First-principles data

When an In atom (bonded to 6 O; 3.49 Å from the defect) at an O vacancy (charge 0; the missing O was bonded to 3 Ga; nearest metals Ga at 1.5 Å, Ga at 2.0 Å, Ga at 2.1 Å, In at 3.5 Å and Ga at 3.7 Å) in In-Ga-O in the amorphous phase (In:Ga at. ratio 1:5) is calculated with LAK on r2SCAN geometries (remark: such values missed their lab check, which had only other elements; a learned potential made the glass), the nuclear quadrupole interaction constant C_Q(¹¹⁵In) is 113 MHz.

When diffusion of the F interstitial or interstitialcy in bulk rock-salt TiN is calculated with DFT-r2SCAN (remark: not checked against measurements), the energy barrier for migration is 1.14 eV.